DD-PBE0 run on H_i in amorphous InGaZnO4, E_F = E_C, 64 sampled sites capable of trapping electrons (remark: a learned potential made the glass) finished: share of sites whose stable charge is -1 = 8 %